Relaxed structures from a DFT study of interstitial B in Al8SbAs7 (F-43m)

They can include metastable forms and reference structures, such as a clean host or a free molecule. Learned potentials proposed many of the starting structures, and made any amorphous part.

A periodic cell (Al32As28BSb4, charge +3), relaxed in r2SCAN with forces of up to 0.11 eV/Å left:
65
Lattice="0 11.485 0 -11.485 0 0 0 0 11.485" pbc="T T T"
As -5.741 0.01 0.011
As -0.007 5.746 0.007
As -8.609 8.614 0.039
Sb -5.693 5.706 0.053
Al -4.208 1.39 1.346
Al -1.382 4.202 1.338
Al -10.074 7.172 1.434
Al -7.174 10.082 1.436
Al -10.02 1.491 1.49
Al -7.396 4.267 1.498
Al -4.257 7.423 1.492
Al -1.482 10.03 1.486
B -4.803 4.801 1.953
As -5.582 3.026 2.791
As -3.052 5.56 2.787
As -0.011 8.629 2.849
As -8.625 0.018 2.858
As -2.861 0.021 2.876
As -0.018 2.863 2.879
As -8.648 5.776 2.904
As -5.78 8.656 2.904
Al -10.033 4.259 4.248
Al -4.264 10.04 4.241
Al -1.419 1.415 4.322
Al -7.349 1.488 4.32
Al -7.177 7.176 4.327
Al -1.483 7.352 4.304
Al -10.054 10.054 4.329
Al -4.29 4.272 4.573
Sb -5.738 0.058 5.73
Sb -0.06 5.744 5.715
As -8.61 8.611 5.732
As -2.928 8.643 5.746
As -11.48 11.476 5.745
As -2.822 2.815 5.821
As -8.647 2.922 5.764
As -5.768 5.76 5.795
Al -10.052 1.416 7.176
Al -7.189 4.318 7.208
Al -10.011 7.244 7.212
Al -4.315 7.178 7.195
Al -7.243 10.002 7.22
Al -1.424 10.045 7.166
Al -4.258 1.487 7.288
Al -1.481 4.252 7.277
As -8.597 0.006 8.606
As -11.448 2.874 8.601
As -5.764 2.885 8.639
As -8.632 5.739 8.629
As -2.87 5.77 8.625
As -5.725 8.621 8.631
As 0.001 8.611 8.602
As -2.876 11.448 8.599
Al -1.426 1.423 9.913
Al -4.168 4.184 9.947
Al -7.317 7.316 9.943
Al -1.407 7.174 10.043
Al -9.967 9.976 9.969
Al -7.17 1.416 10.055
Al -10.066 4.306 10.064
Al -4.309 10.067 10.063
As -2.798 2.797 11.397
As -8.63 2.845 11.469
As -2.83 8.641 11.458
Sb -11.453 11.461 11.462

A periodic cell (Al32As28BSb4, charge +1), relaxed in r2SCAN with forces of up to 0.13 eV/Å left:
65
Lattice="0 11.485 0 -11.485 0 0 0 0 11.485" pbc="T T T"
As -5.733 0.011 0.021
As -2.835 2.868 0.044
As -11.47 5.746 0.02
As -8.615 8.648 0.043
Sb -0.03 11.452 0.004
Sb -5.78 5.704 0.108
Al -4.292 1.435 1.429
Al -7.452 4.035 1.367
Al -10.051 7.192 1.427
Al -10.046 1.435 1.524
Al -1.398 4.313 1.461
Al -4.203 7.279 1.542
Al -1.509 9.974 1.515
Al -7.169 10.086 1.46
B -6.073 5.407 2.581
As -8.618 0.006 2.898
As -2.873 0.013 2.892
As -11.476 2.863 2.896
As -5.792 2.899 2.868
As -8.594 5.689 2.864
As -2.822 5.764 2.875
As -11.469 8.611 2.892
As -5.716 8.662 2.872
Al -6.997 7.053 4.243
Al -1.446 1.444 4.342
Al -7.277 1.495 4.312
Al -9.991 4.204 4.312
Al -4.412 4.474 4.259
Al -1.471 7.25 4.293
Al -10.034 10.033 4.344
Al -4.233 10.011 4.293
As -2.928 2.923 5.677
As -8.552 8.548 5.67
As -0.004 11.476 5.749
Sb -5.737 0.013 5.772
As -8.606 2.876 5.821
Sb -11.47 5.746 5.773
As -2.869 8.614 5.78
As -5.725 5.752 5.881
Al -10.073 1.408 7.193
Al -4.23 1.531 7.228
Al -1.538 4.235 7.215
Al -9.947 7.253 7.226
Al -7.248 9.942 7.212
Al -1.425 10.056 7.196
Al -7.168 4.312 7.251
Al -4.288 7.194 7.253
As -2.875 0.012 8.612
As -0.032 2.864 8.592
As -11.469 8.605 8.611
As -8.617 11.449 8.591
As -5.732 2.869 8.657
As -8.612 5.748 8.655
As -2.873 5.74 8.668
As -5.743 8.611 8.667
Al -7.156 1.364 10.01
Al -1.493 1.485 9.998
Al -10.116 4.324 10.01
Al -9.998 9.989 9.997
Al -4.226 4.213 10.053
Al -1.408 7.174 10.063
Al -7.27 7.257 10.052
Al -4.307 10.073 10.062
As -8.746 2.733 11.35
As -2.868 8.613 11.463

A periodic cell (Al32As28BSb4, charge -1), relaxed in r2SCAN with forces of up to 0.13 eV/Å left:
65
Lattice="0 11.485 0 -11.485 0 0 0 0 11.485" pbc="T T T"
B -0.043 11.459 0.018
Sb -2.2 10.658 0.29
Al -10.3 1.259 1.246
Al -4.247 1.387 1.35
Al -1.428 4.321 1.403
Al -10.004 7.158 1.382
Al -7.187 10.054 1.386
Al -7.286 4.16 1.45
Al -4.285 7.19 1.453
Al -0.434 10.828 2.184
As -8.655 0.005 2.764
As -5.714 2.838 2.795
As -11.467 2.874 2.794
As -8.585 5.725 2.832
As -2.865 5.756 2.834
As -5.717 8.627 2.823
As -11.389 8.552 2.879
As -2.819 0.135 3.027
Al -7.248 1.474 4.16
Al -9.983 4.239 4.206
Al -1.482 7.236 4.228
Al -4.225 9.979 4.244
Al -4.303 4.292 4.252
Al -7.148 7.162 4.271
Al -9.989 10.023 4.291
Al -1.342 1.512 4.355
As -8.602 2.851 5.704
As -2.859 2.907 5.719
Sb -11.477 5.729 5.738
As -5.735 5.71 5.686
As -8.585 8.591 5.71
As -2.858 8.595 5.73
As -11.434 11.47 5.719
Sb -5.773 11.482 5.71
Al -7.173 4.295 7.138
Al -4.318 7.137 7.12
Al -1.423 10.059 7.148
Al -10.026 1.417 7.174
Al -4.233 1.494 7.181
Al -1.48 4.195 7.235
Al -9.992 7.263 7.233
Al -7.318 10.002 7.227
As -2.882 5.683 8.544
As -5.813 8.577 8.492
As -2.815 0.038 8.562
As -11.47 2.808 8.629
As -5.759 2.843 8.579
As -8.625 5.72 8.58
As -11.461 8.677 8.636
As -8.717 11.443 8.678
Al -4.392 10.038 9.847
Al -1.359 7.066 9.888
Al -7.225 1.409 10.015
Al -4.238 4.197 9.964
Al -10.037 4.267 10.023
Al -7.284 7.251 9.954
Al -1.22 1.306 10.197
Al -10.289 10.21 10.283
As -3.061 8.311 11.103
As -2.794 2.845 11.439
As -11.457 5.73 11.44
Sb -5.799 5.692 11.436
As -8.666 8.664 11.439
As -5.752 11.46 11.409
As -8.708 2.762 11.47

A periodic cell (Al32As28BSb4, charge -3), relaxed in r2SCAN with forces of up to 0.22 eV/Å left:
65
Lattice="0 11.485 0 -11.485 0 0 0 0 11.485" pbc="T T T"
Sb -11.468 0.002 0.018
As -2.862 2.855 0.036
As -2.866 8.595 0.008
As -5.717 11.451 0
Sb -5.758 5.736 0.059
Al -10.238 7.323 1.239
Al -4.297 1.391 1.466
Al -9.975 1.512 1.516
Al -1.41 4.287 1.493
Al -4.226 7.217 1.549
Al -7.148 10.046 1.472
Al -1.498 9.995 1.506
Al -7.232 4.266 1.632
As -9.364 5.37 2.135
As -5.666 2.824 2.897
As -2.89 5.691 2.928
As -0.011 8.643 2.895
As -5.681 8.656 2.921
As -8.59 11.476 2.891
As -2.846 11.474 2.887
As -0.007 2.812 2.957
As -7.589 5.391 3.909
Al -1.442 1.41 4.342
Al -7.208 1.496 4.285
Al -9.838 4.263 4.268
Al -1.501 7.214 4.261
Al -10.013 10.047 4.336
Al -4.176 9.99 4.286
Al -4.501 4.487 4.533
Al -6.69 7.327 4.783
As -2.873 2.894 5.732
Sb -11.42 5.741 5.726
As -8.585 2.805 5.839
B -5.65 5.712 5.828
As -2.885 8.548 5.795
As -8.561 8.644 5.79
As -11.481 11.452 5.768
Sb -5.699 11.478 5.783
Al -6.949 4.492 6.989
Al -4.467 6.917 7.032
Al -10.024 1.391 7.195
Al -1.467 4.238 7.232
Al -1.436 10.007 7.174
Al -4.21 1.526 7.268
Al -9.938 7.223 7.261
Al -7.205 9.989 7.3
As -11.448 2.857 8.627
As -5.734 2.896 8.61
As -8.558 5.702 8.597
As -2.892 5.728 8.585
As -11.478 8.599 8.623
As -5.694 8.557 8.6
As -8.589 11.478 8.639
As -2.853 11.457 8.628
Al -7.139 1.417 10.042
Al -1.486 1.498 10.002
Al -4.245 4.242 10.017
Al -1.502 7.145 9.989
Al -7.223 7.219 9.986
Al -9.98 10 9.985
Al -9.999 4.298 10.075
Al -4.309 10.009 10.051
As -0.109 5.724 11.381
As -8.533 2.822 11.479
As -8.588 8.65 11.467

A periodic cell (Al32As28BSb4, charge -2, atomic moments summing to 0.3 μB), relaxed in r2SCAN with forces of up to 0.19 eV/Å left:
65
Lattice="0 11.485 0 -11.485 0 0 0 0 11.485" pbc="T T T"
B -0.078 11.433 0.021
Sb -2.239 10.538 0.392
Al -10.325 1.218 1.248
Al -4.243 1.389 1.358
Al -1.423 4.313 1.394
Al -10.003 7.155 1.387
Al -4.268 7.184 1.41
Al -7.174 10.061 1.376
Al -7.299 4.152 1.453
Al -0.491 10.836 2.229
As -8.644 0.008 2.755
As -5.72 2.844 2.794
As -11.452 2.88 2.79
As -8.572 5.735 2.832
As -2.858 5.759 2.82
As -5.684 8.638 2.795
As -11.374 8.543 2.874
As -2.851 0.239 3.08
Al -7.246 1.474 4.163
Al -9.976 4.25 4.204
Al -4.301 4.298 4.243
Al -1.47 7.238 4.22
Al -4.219 10.021 4.233
Al -7.125 7.182 4.255
Al -10.009 10.055 4.27
Al -1.317 1.545 4.383
As -11.42 0.006 5.744
As -8.606 2.851 5.708
As -2.86 2.918 5.725
As -5.728 5.723 5.682
Sb 0.001 5.721 5.742
As -8.586 8.605 5.684
As -2.852 8.615 5.715
Sb -5.787 11.475 5.726
Al -7.166 4.297 7.132
Al -4.313 7.158 7.122
Al -1.413 10.067 7.148
Al -10.03 1.421 7.21
Al -4.229 1.492 7.179
Al -1.481 4.182 7.248
Al -9.977 7.262 7.211
Al -7.334 10 7.235
As -2.883 5.682 8.531
As -5.812 8.596 8.499
As -2.812 0.039 8.559
As -5.756 2.843 8.577
As -8.619 5.721 8.575
As -11.445 8.671 8.619
As -0.009 2.794 8.653
As -8.714 11.441 8.695
Al -1.335 7.047 9.859
Al -4.365 10.055 9.851
Al -7.224 1.41 10.022
Al -4.232 4.198 9.964
Al -10.038 4.256 10.015
Al -7.282 7.256 9.956
Al -1.232 1.239 10.226
Al -10.314 10.22 10.29
As -3.086 8.239 11
As -2.794 2.835 11.432
As -11.447 5.725 11.433
Sb -5.815 5.676 11.432
As -8.667 8.667 11.44
As -5.743 11.472 11.403
As -8.724 2.75 11.477

A periodic cell (Al32As28BSb4, atomic moments summing to 0.4 μB), relaxed in r2SCAN with forces of up to 0.10 eV/Å left:
65
Lattice="0 11.485 0 -11.485 0 0 0 0 11.485" pbc="T T T"
B -0.032 11.476 0.012
Sb -2.249 10.818 0.26
Al -10.267 1.321 1.219
Al -4.287 1.428 1.351
Al -1.436 4.328 1.403
Al -9.994 7.152 1.379
Al -7.207 10.047 1.388
Al -7.281 4.174 1.45
Al -4.303 7.193 1.484
Al -0.325 10.774 2.102
As -8.689 0 2.765
As -5.732 2.843 2.809
As -11.467 2.87 2.784
As -8.594 5.716 2.833
As -2.872 5.75 2.842
As -5.753 8.617 2.836
As -2.828 0.051 2.934
As -11.371 8.54 2.893
Al -7.265 1.472 4.168
Al -9.985 4.234 4.209
Al -1.496 7.235 4.233
Al -4.247 9.947 4.243
Al -1.329 1.468 4.313
Al -4.304 4.277 4.261
Al -7.16 7.14 4.279
Al -9.973 10.001 4.332
As -8.605 2.851 5.705
As -2.855 2.852 5.697
Sb -11.479 5.733 5.731
As -5.734 5.697 5.688
As -8.578 8.572 5.731
As -2.865 8.591 5.735
As -11.441 11.456 5.728
Sb -5.768 11.478 5.712
Al -7.172 4.29 7.138
Al -4.319 7.123 7.119
Al -10.018 1.411 7.164
Al -4.231 1.481 7.207
Al -1.487 4.195 7.209
Al -9.998 7.254 7.246
Al -7.307 9.994 7.233
Al -1.425 10.041 7.158
As -2.873 5.691 8.55
As -5.807 8.56 8.497
As -2.8 0.017 8.6
As -11.45 2.834 8.598
As -5.755 2.843 8.581
As -8.618 5.722 8.579
As -11.47 8.67 8.645
As -8.712 11.441 8.675
Al -1.376 7.09 9.925
Al -4.422 10.014 9.867
Al -7.217 1.406 10.006
Al -4.24 4.209 9.959
Al -10.037 4.291 10.014
Al -7.288 7.251 9.957
Al -1.174 1.379 10.167
Al -10.286 10.204 10.265
As -3.033 8.385 11.209
As -8.689 2.787 11.444
As -2.796 2.858 11.436
As -11.462 5.733 11.447
Sb -5.791 5.704 11.436
As -8.673 8.665 11.435
As -5.765 11.46 11.424

A periodic cell (Al32As28BSb4, charge +2, atomic moments summing to 0.4 μB), relaxed in r2SCAN with forces of up to 0.15 eV/Å left:
65
Lattice="0 11.485 0 -11.485 0 0 0 0 11.485" pbc="T T T"
As -5.73 0 0.004
As -11.478 5.739 -0.001
As -8.625 8.636 0.04
Al -4.225 1.4 1.359
Al -1.382 4.226 1.359
Al -10.073 7.173 1.434
Al -7.175 10.087 1.44
Al -10.007 1.479 1.488
Al -7.348 4.271 1.496
Al -4.294 7.324 1.521
Al -1.491 9.996 1.479
B -5.007 5.061 2.187
As -5.586 2.994 2.781
As -2.964 5.578 2.809
As -8.605 0.031 2.873
As -2.855 0.007 2.86
As -0.005 2.852 2.87
As -8.638 5.767 2.889
As -5.777 8.644 2.895
As -0.023 8.607 2.859
Al -10.027 4.256 4.241
Al -4.259 10.032 4.237
Al -1.419 1.411 4.31
Al -7.292 1.558 4.28
Al -7.173 7.167 4.315
Al -1.546 7.296 4.268
Al -10.054 10.049 4.32
Al -4.306 4.303 4.51
Sb -5.748 0.052 5.712
Sb -0.047 5.753 5.704
As -8.611 8.608 5.733
As -2.918 8.642 5.749
As -11.478 11.476 5.742
As -2.834 2.829 5.782
As -8.637 2.927 5.765
As -5.764 5.766 5.792
Al -10.046 1.419 7.171
Al -1.47 4.246 7.247
Al -7.18 4.322 7.212
Al -10.002 7.234 7.22
Al -4.31 7.179 7.198
Al -7.24 9.999 7.217
Al -1.423 10.046 7.17
Al -4.248 1.473 7.26
As -8.598 0.005 8.605
As -11.45 2.872 8.601
As -5.751 2.862 8.613
As -8.61 5.75 8.644
As -2.856 5.753 8.605
As -5.731 8.617 8.631
As -0.003 8.601 8.604
As -2.867 11.454 8.608
Al -1.444 1.45 9.939
Al -4.18 4.187 9.932
Al -1.416 7.159 10.046
Al -7.284 7.308 10.006
Al -9.981 9.982 9.966
Al -7.16 1.414 10.051
Al -10.051 4.304 10.059
Al -4.303 10.05 10.064
As -2.816 2.828 11.422
As -8.616 2.844 11.471
Sb -5.692 5.663 11.475
As -2.863 8.589 11.478
Sb -11.467 11.461 11.465

A periodic cell (Al32As28BSb4, charge +3), relaxed in r2SCAN with forces of up to 0.25 eV/Å left:
65
Lattice="0 11.485 0 -11.485 0 0 0 0 11.485" pbc="T T T"
As -8.599 2.853 0.015
As -11.472 5.704 0.01
As -5.746 11.464 0.022
As -2.856 2.854 0.058
As -8.625 8.576 0.06
As -2.851 8.589 0.081
Al -4.327 1.401 1.438
Al -4.349 7.104 1.444
Al -7.176 10.046 1.439
Al -1.333 10.092 1.398
Al -9.947 1.496 1.545
Al -7.248 4.195 1.549
Al -1.381 4.305 1.457
Al -10.068 7.09 1.455
As -0.01 2.839 2.898
As -5.706 2.852 2.911
As -8.611 5.721 2.903
As -5.716 8.579 2.906
As -8.627 11.424 2.909
As -2.851 11.407 2.895
As -2.733 5.851 3.044
As -0.122 8.437 3.048
Al -2.725 8.514 2.954
Al -7.265 1.491 4.275
Al -10.042 4.262 4.273
B -1.465 7.154 4.333
Al -1.408 1.405 4.361
Al -4.323 4.294 4.397
Al -7.185 7.115 4.368
Al -10.07 10.03 4.395
Al -4.34 10.034 4.378
Sb -0.134 5.857 5.636
As -2.731 8.437 5.633
Sb -5.801 0.016 5.84
As -2.87 2.834 5.761
As -8.649 2.881 5.767
As -5.765 5.699 5.786
As -8.611 8.581 5.761
As -11.474 11.476 5.781
Al -10.043 1.42 7.204
Al -7.195 4.27 7.213
Al -1.502 4.267 7.217
Al -4.321 7.089 7.189
Al -10.038 7.212 7.225
Al -1.382 10.026 7.179
Al -4.24 1.475 7.29
Al -7.247 9.934 7.29
As -5.748 2.843 8.642
As -11.476 2.895 8.591
As -8.647 5.716 8.603
As -2.87 5.726 8.649
As -5.704 8.576 8.634
As -0.012 8.584 8.646
As -2.857 11.427 8.629
As -8.599 11.468 8.63
Al -1.496 1.51 9.975
Al -4.237 4.194 10.007
Al -7.266 7.212 9.99
Al -9.946 9.936 9.985
Al -7.172 1.406 10.077
Al -10.042 4.282 10.064
Al -1.408 7.121 10.082
Al -4.327 10.048 10.085
Sb -11.362 0.067 11.413
Sb -5.804 5.642 11.461

A periodic cell (Al32As28BSb4, charge +2, atomic moments summing to 0.5 μB), relaxed in r2SCAN with forces of up to 0.18 eV/Å left:
65
Lattice="0 11.485 0 -11.485 0 0 0 0 11.485" pbc="T T T"
As -5.731 0.035 0.027
As -2.815 2.894 0.048
As -11.446 5.751 0.028
As -8.588 8.668 0.048
Sb -5.773 5.71 0.179
Al -7.555 3.926 1.113
Al -4.283 1.48 1.416
Al -10.003 7.201 1.416
Al -1.381 4.331 1.471
Al -1.512 9.971 1.525
Al -7.151 10.1 1.471
Al -10.086 1.395 1.553
Al -4.166 7.313 1.575
B -6.394 5.093 2.428
As -8.601 0.02 2.906
As -2.882 0.034 2.888
As -11.462 2.879 2.905
As -5.819 3.019 2.881
As -8.469 5.661 2.878
As -2.822 5.764 2.893
As -11.448 8.602 2.888
As -5.715 8.658 2.89
Al -1.431 1.438 4.332
Al -7.288 1.533 4.321
Al -9.951 4.192 4.322
Al -7.055 7.188 4.347
Al -1.458 7.257 4.296
Al -4.226 10.024 4.296
Al -10.042 10.051 4.334
Al -4.288 4.423 4.354
As -2.891 2.884 5.721
As -8.593 8.587 5.716
As -0.004 11.478 5.747
Sb -5.731 0.037 5.761
Sb -11.445 5.751 5.762
As -5.715 5.765 5.824
As -2.858 8.625 5.78
As -8.605 2.876 5.854
Al -10.079 1.402 7.197
Al -7.151 4.331 7.238
Al -1.525 4.256 7.22
Al -4.281 7.202 7.238
Al -7.225 9.955 7.218
Al -1.42 10.059 7.199
Al -4.24 1.525 7.26
Al -9.953 7.242 7.257
As -2.873 0.009 8.619
As -0.049 2.861 8.579
As -11.471 8.605 8.619
As -8.619 11.432 8.577
As -5.731 2.896 8.666
As -8.586 5.752 8.666
As -2.871 5.753 8.669
As -5.729 8.611 8.67
Al -7.145 1.338 9.966
Al -1.5 1.49 10
Al -10.144 4.337 9.966
Al -9.991 9.982 9.999
Al -4.218 4.227 10.067
Al -1.399 7.18 10.073
Al -7.255 7.265 10.067
Al -4.301 10.082 10.073
As -8.875 2.607 11.242
As -2.866 8.615 11.469
Sb -0.048 11.433 11.482

A periodic cell (Al32As28BSb4, charge +2, atomic moments summing to 0.5 μB), relaxed in r2SCAN with forces of up to 0.27 eV/Å left:
65
Lattice="0 11.485 0 -11.485 0 0 0 0 11.485" pbc="T T T"
As -5.714 0.06 0.028
As -2.803 2.912 0.041
As -11.421 5.767 0.028
As -8.568 8.678 0.041
Sb -5.751 5.73 0.183
Al -7.642 3.878 0.861
Al -4.281 1.521 1.429
Al -9.961 7.202 1.428
Al -1.369 4.348 1.463
Al -1.504 9.975 1.527
Al -7.134 10.114 1.464
Al -10.092 1.39 1.57
Al -4.157 7.324 1.6
B -6.561 4.913 2.241
As -8.579 0.038 2.904
As -2.867 0.053 2.881
As -11.445 2.904 2.904
As -5.765 3.074 2.9
As -8.405 5.714 2.898
As -2.804 5.775 2.903
As -11.426 8.614 2.882
As -5.707 8.679 2.902
Al -1.41 1.451 4.328
Al -7.248 1.571 4.292
Al -9.91 4.231 4.292
Al -1.434 7.274 4.295
Al -4.207 10.047 4.296
Al -10.028 10.071 4.329
Al -4.233 4.412 4.387
Al -7.066 7.25 4.386
As -11.471 0.009 5.741
As -2.86 2.886 5.734
As -8.594 8.619 5.734
Sb -5.722 0.058 5.752
As -8.582 2.898 5.83
Sb -11.422 5.759 5.75
As -5.695 5.786 5.806
As -2.84 8.641 5.773
Al -10.055 1.426 7.175
Al -7.132 4.349 7.219
Al -1.512 4.28 7.213
Al -4.265 7.216 7.23
Al -7.203 9.969 7.213
Al -1.405 10.074 7.195
Al -4.222 1.527 7.259
Al -9.953 7.258 7.259
As -2.86 0.013 8.623
As -0.052 2.87 8.554
As -11.466 8.619 8.625
As -8.61 11.431 8.556
As -5.715 2.907 8.654
As -8.574 5.765 8.654
As -2.86 5.767 8.667
As -5.713 8.622 8.666
Al -7.121 1.324 9.928
Al -10.161 4.359 9.925
Al -1.49 1.504 9.997
Al -9.976 9.992 9.998
Al -4.212 4.243 10.063
Al -1.39 7.191 10.078
Al -7.237 7.269 10.061
Al -4.289 10.091 10.079
As -8.977 2.507 11.121
As -2.863 8.617 11.479
Sb -0.045 11.436 11.48

A periodic cell (Al32As28BSb4, charge +1), relaxed in r2SCAN with forces of up to 0.24 eV/Å left:
65
Lattice="0 11.485 0 -11.485 0 0 0 0 11.485" pbc="T T T"
As -0.001 5.721 0.021
Sb -5.748 5.763 0.027
As -8.658 2.863 0.056
Al -4.274 1.417 1.386
Al -10.032 7.149 1.425
Al -7.161 10.046 1.411
Al -7.237 4.247 1.497
Al -1.389 4.244 1.477
Al -4.236 7.254 1.482
Al -1.453 9.98 1.456
Al -10.06 1.502 1.57
As -5.68 2.875 2.825
As -2.839 5.744 2.846
As -11.437 8.621 2.849
As -2.887 11.432 2.808
As -8.558 0.007 2.868
As -8.627 5.711 2.884
As -5.776 8.584 2.858
As -0.136 2.733 3.013
Al -7.153 1.522 4.218
Al -10.026 4.165 4.218
Al -1.438 7.218 4.215
Al -4.21 9.913 4.169
Al -4.315 4.342 4.267
Al -7.178 7.137 4.31
Al -9.971 10.029 4.282
Al -1.677 1.1 4.615
As -8.554 2.863 5.726
Sb -11.434 5.744 5.722
As -5.721 5.737 5.736
As -8.546 8.629 5.738
As -2.85 8.572 5.708
Sb -5.581 0.013 5.759
As -2.893 2.95 5.82
As -11.325 11.444 5.761
B -3.145 0.327 6.258
Al -1.383 10.058 7.043
Al -9.961 1.428 7.172
Al -7.224 4.383 7.159
Al -4.276 7.151 7.161
Al -9.987 7.279 7.237
Al -1.42 4.297 7.283
Al -7.16 9.988 7.261
Al -4.43 1.829 7.371
As -2.863 0.065 8.477
As -11.396 2.885 8.582
As -8.634 5.777 8.624
As -2.848 5.752 8.626
As -5.7 8.58 8.605
As -0.027 8.628 8.604
As -8.567 11.472 8.617
As -5.91 3.01 8.774
Al -1.428 1.548 9.939
Al -4.223 4.306 10.045
Al -7.228 7.238 9.997
Al -9.986 9.976 9.974
Al -4.319 10.049 10.006
Al -7.242 1.4 10.137
Al -10.034 4.324 10.081
Al -1.411 7.169 10.065
Sb -11.475 0.009 11.447
As -2.855 8.634 11.447
As -2.839 2.864 11.456
As -8.608 8.612 11.482
As -5.72 11.477 11.46

A periodic cell (Al32As28BSb4, charge +1), relaxed in r2SCAN:
65
Lattice="0 11.485 0 -11.485 0 0 0 0 11.485" pbc="T T T"
As -5.697 0.001 0.008
As -8.655 2.903 0.007
Sb -5.776 5.736 0.007
As -0.037 5.742 0.007
As -2.883 8.608 0.012
Al -7.311 10.181 1.318
Al -4.304 1.428 1.449
Al -1.489 4.328 1.429
Al -7.239 4.251 1.537
Al -10.095 7.147 1.453
Al -4.319 7.263 1.515
Al -1.502 9.942 1.548
Al -10 1.538 1.557
As -5.855 8.67 2.813
As -8.662 0.012 2.921
As -5.746 2.855 2.887
As -0.075 2.888 2.876
As -8.641 5.742 2.886
As -2.925 5.751 2.868
As -0.001 8.595 2.904
As -2.88 11.48 2.884
Al -4.325 9.972 4.22
Al -1.474 1.431 4.333
Al -7.257 1.508 4.277
Al -10.035 4.246 4.252
Al -4.342 4.316 4.324
Al -7.195 7.194 4.304
Al -1.547 7.229 4.253
Al -10.085 10.045 4.349
As -5.781 5.746 5.741
Sb -0.055 5.731 5.73
As -2.934 8.613 5.726
As -0.038 0 5.75
As -8.649 2.877 5.755
As -2.916 2.867 5.751
As -8.639 8.613 5.763
Sb -5.781 11.48 5.758
Al -1.508 10.064 7.137
Al -10.11 1.448 7.166
Al -7.204 4.309 7.181
Al -1.545 4.256 7.233
Al -10.034 7.208 7.209
Al -4.345 7.161 7.17
Al -4.305 1.501 7.254
Al -7.235 9.957 7.261
As -0.123 8.555 8.548
As -2.898 0.004 8.614
As -5.825 2.842 8.641
As -0.017 2.9 8.601
As -8.649 5.742 8.607
As -2.925 5.73 8.621
As -5.736 8.607 8.639
As -8.677 11.476 8.634
Al -1.52 1.533 9.944
Al -10.069 9.839 9.887
Al -4.307 4.224 9.99
Al -10.096 4.336 10.048
Al -7.25 7.216 9.973
Al -7.22 1.373 10.149
Al -1.495 7.137 10.071
Al -4.303 10.049 10.066
B -9.057 0.031 11.273
As -2.892 2.862 11.483
As -8.67 8.581 11.467
Sb -0.014 11.476 11.47

A periodic cell (Al32As28BSb4, charge +2, atomic moments summing to 0.5 μB), relaxed in r2SCAN with forces of up to 0.23 eV/Å left:
65
Lattice="0 11.485 0 -11.485 0 0 0 0 11.485" pbc="T T T"
Sb -0.072 0.004 0.04
As -8.671 2.977 0.106
Al -4.317 1.423 1.401
Al -1.444 4.295 1.417
Al -10.065 7.158 1.42
Al -4.252 7.201 1.45
Al -7.168 10.027 1.398
Al -10.024 1.49 1.51
Al -7.236 4.296 1.542
Al -1.542 9.961 1.501
As -2.878 5.718 2.845
As -5.738 8.59 2.832
As -8.609 11.452 2.824
As -2.901 0.006 2.871
As -5.75 2.825 2.871
As -0.028 2.865 2.878
As -8.639 5.753 2.879
As -11.461 8.611 2.863
Al -7.273 1.436 4.233
Al -9.995 4.227 4.239
Al -7.137 7.109 4.25
Al -1.454 7.185 4.202
Al -4.176 9.887 4.184
Al -1.428 1.405 4.305
Al -4.301 4.262 4.276
Al -9.994 10.046 4.303
As -8.597 2.849 5.729
As -2.914 2.806 5.726
Sb -11.471 5.725 5.739
As -5.729 5.694 5.701
As -8.482 8.564 5.732
As -2.808 8.585 5.71
Sb -5.825 11.271 5.747
As -11.448 11.467 5.726
B -6.862 9.366 6.653
Al -4.232 7.098 7.047
Al -10.137 1.53 7.132
Al -7.166 4.287 7.149
Al -1.384 10.029 7.142
Al -1.546 4.25 7.214
Al -9.952 7.206 7.236
Al -4.271 1.419 7.257
Al -7.059 10.829 8.097
As -5.846 8.573 8.372
As -5.762 2.846 8.602
As -0.06 2.911 8.609
As -8.635 5.666 8.589
As -2.893 5.754 8.6
As -11.468 8.593 8.588
As -2.838 11.447 8.571
As -8.935 0.347 8.978
Al -7.305 7.194 9.932
Al -1.515 1.491 9.98
Al -4.257 4.239 9.968
Al -1.441 7.17 10.029
Al -4.312 10.076 9.975
Al -10.103 4.32 10.066
Al -10.089 9.929 10.084
Al -7.203 1.622 10.221
Sb -5.761 5.743 11.434
As -2.916 8.604 11.427
As -5.766 11.476 11.432
As -2.89 2.867 11.467
As -0.033 5.756 11.482
As -8.608 8.589 11.468

A periodic cell (Al32As28BSb4, charge +2, atomic moments summing to 0.5 μB), relaxed in r2SCAN with forces of up to 0.24 eV/Å left:
65
Lattice="0 11.485 0 -11.485 0 0 0 0 11.485" pbc="T T T"
Sb -5.726 5.856 0.032
As -3.02 8.555 0.063
B -5.147 8.106 0.578
Al -7.252 10.082 1.315
Al -4.36 1.462 1.398
Al -1.365 4.193 1.389
Al -10.125 7.177 1.397
Al -9.987 1.443 1.471
Al -7.295 4.278 1.516
Al -1.555 10.015 1.533
Al -3.926 6.882 1.804
As -5.701 8.575 2.673
As -2.906 0.065 2.836
As -5.781 2.876 2.848
As -8.701 5.75 2.838
As -11.461 2.802 2.866
As -0.048 8.602 2.852
As -8.628 11.438 2.859
As -2.657 5.458 3.108
Al -7.267 1.47 4.226
Al -10.01 4.213 4.247
Al -7.232 7.118 4.243
Al -4.221 10.004 4.171
Al -1.44 1.415 4.316
Al -1.418 7.229 4.334
Al -10.092 10.035 4.292
Al -4.379 4.186 4.396
As -8.631 2.842 5.732
As -5.782 5.734 5.697
As -8.632 8.593 5.69
As -2.906 8.604 5.697
Sb -5.763 11.441 5.683
As -0.026 11.46 5.734
As -2.895 2.793 5.78
Sb -11.451 5.697 5.79
Al -7.208 4.296 7.147
Al -4.357 7.174 7.109
Al -10.087 1.417 7.157
Al -1.517 4.213 7.226
Al -7.284 9.995 7.184
Al -1.476 10.039 7.154
Al -4.293 1.424 7.258
Al -9.983 7.214 7.25
As -2.916 5.754 8.54
As -0.029 2.844 8.606
As -5.769 2.889 8.605
As -8.617 5.705 8.625
As -5.788 8.597 8.553
As -0.058 8.594 8.596
As -2.916 11.418 8.637
As -8.643 11.482 8.588
Al -4.242 4.282 9.947
Al -7.301 7.292 9.94
Al -10.053 9.998 9.945
Al -7.224 1.456 10.012
Al -1.542 1.472 9.971
Al -10.098 4.294 10.033
Al -1.491 7.112 10.001
Al -4.463 10.039 10.04
As -5.797 0.042 11.457
As -8.63 2.89 11.464
As -2.912 2.881 11.459
As -0.051 5.731 11.46
As -8.688 8.606 11.451
Sb -0.058 11.457 11.466
